IrB2 in Pmmn, (100) surface, 7.8 Å film / MS-PBEl / density of electronic states g(E) within roughly 0.2 eV on either side of the Fermi level: 0.212 states/eV per atom
Cr2TaNbC4 in R-3m / DFT-HSE06 / density of electronic states g(E) within roughly 0.2 eV on either side of the Fermi level: 0.171 states/eV per atom / spin polarization near the Fermi level: 18.78 % / max. atomic spin moment ms: 2.501 μ_B
(0001) Cu3Zr surface in P63/mmc, 10.4 Å thin film / DFT-PBEsol / density of electronic states g(E) within roughly 0.2 eV on either side of the Fermi level: 0.773 states/eV per atom
Sr2In3 in Fdd2, (100) surface, 5.6 Å film / DFT-HSE06 / density of electronic states g(E) within roughly 0.2 eV on either side of the Fermi level: 0.632 states/eV per atom
(11-20) NbZr3C2N2 surface in R-3m, 8.1 Å thin film / HSE12 / density of electronic states g(E) within roughly 0.2 eV on either side of the Fermi level: 0.233 states/eV per atom
GaNi3Te2 in P63/mmc, 2D sheet, number of layers: 4 / rev-vdW-DF2 / density of electronic states g(E) within roughly 0.2 eV on either side of the Fermi level: 0.626 states/eV per atom
(10-10) In2AgSc3 surface in P-3m1, 12.8 Å thin film / DFT-PBEsol / density of electronic states g(E) within roughly 0.2 eV on either side of the Fermi level: 0.972 states/eV per atom
(101) IrCr surface in P4/mmm, 10.7 Å thin film / WC (remark: doubtful) / density of electronic states g(E) within roughly 0.2 eV on either side of the Fermi level: 1.080 states/eV per atom / spin polarization near the Fermi level: 4.05 % / max. atomic spin moment ms: 0.888 μ_B
WTa3Se8 in Cm, 2D sheet, number of layers: 2 / DFT-r2SCAN / density of electronic states g(E) within roughly 0.2 eV on either side of the Fermi level: 0.429 states/eV per atom
Al5Rh4Ru in P4/mmm / DFT-HSE06 / density of electronic states g(E) within roughly 0.2 eV on either side of the Fermi level: 0.166 states/eV per atom
(001) MoGe2O6 surface in C2/c, 7.9 Å thin film / DFT-HSE06 (remark: doubtful: the run may have ended in a false, metastable or unconverged electronic or spin state) / density of electronic states g(E) within roughly 0.2 eV on either side of the Fermi level: 0.158 states/eV per atom
(001) ScBa2O4 surface in I4/mmm, 19.8 Å thin film / DFT-HSE06 / density of electronic states g(E) within roughly 0.2 eV on either side of the Fermi level: 0.731 states/eV per atom
AlCu5 in P-62m / r²SCAN+D4 / density of electronic states g(E) within roughly 0.2 eV on either side of the Fermi level: 0.268 states/eV per atom
FeMoTa2 in Fm-3m / DFT-r2SCAN / density of electronic states g(E) within roughly 0.2 eV on either side of the Fermi level: 0.329 states/eV per atom
PtPd5 in P-6m2, (11-20) surface, 6.8 Å film / DFT-r2SCAN / density of electronic states g(E) within roughly 0.2 eV on either side of the Fermi level: 2.000 states/eV per atom
(110) CoMnNbHf surface in F-43m, 8.7 Å thin film / DFT-PBEsol / density of electronic states g(E) within roughly 0.2 eV on either side of the Fermi level: 0.907 states/eV per atom / spin polarization near the Fermi level: -3.96 % / max. atomic spin moment ms: 0.654 μ_B